DFT results

We ran r2SCAN on AlSr2 (C2/m, no. 12) and found that its ρλ product along the least favorable axis is 85.3 ×10⁻¹⁶ Ω m².

We ran r2SCAN on CoGd2Ge2 (C2/m, no. 12) and found that its ρλ product along the least favorable axis is 51.3 ×10⁻¹⁶ Ω m² and its degree of transport spin polarisation is -8 %.

When CZr3 (R-3m, no. 166) is calculated with r2SCAN, the ρλ product along the least favorable axis is 22.5 ×10⁻¹⁶ Ω m².

We ran r2SCAN on CuFS (P-1, no. 2) and found that its ρλ product along the least favorable axis is 77.6 ×10⁻¹⁶ Ω m².

When AgCa6Mg (I4/mmm, no. 139) is calculated with r2SCAN, the ρλ product along the least favorable axis is 45.0 ×10⁻¹⁶ Ω m².

We ran r²SCAN+rVV10 on Ba3Ir (Cmmm, no. 65) and found that its ρλ product along the least favorable axis is 75.0 ×10⁻¹⁶ Ω m².

We ran r2SCAN on CrMnRuSi (I-4m2, no. 119) and found that its ρλ product along the least favorable axis is 19.4 ×10⁻¹⁶ Ω m² and its degree of transport spin polarisation is -13 %.

We ran r2SCAN on La4Mg3Fe (P4/mmm) and found that its ρλ product along the least favorable axis is 51.2 ×10⁻¹⁶ Ω m².

When Sm2Co7B3 (P6/mmm) is calculated with r2SCAN, the ρλ product along the least favorable axis is 28.5 ×10⁻¹⁶ Ω m² and the degree of transport spin polarisation is 15 %.